DFT results

According to MVS, MgCdSTe [Pmm2] (-1.5% biaxial strain in the (001) plane) has a calculated minimum direct band gap of 2.108 eV. At the HSE level, In2B3N5 [I-4m2, #119] (at 2 gigapascals) shows a calculated minimum direct band gap of 1.804 eV. At the r²SCAN+rVV10 level, YHBrI [P6_3mc, #186] (at 1 gigapascals) shows a calculated minimum direct band gap of 3.688 eV. According to r²SCAN+D3(BJ)-ATM, LiRbGeF6 [P312, #149] has a calculated minimum direct band gap of 7.361 eV.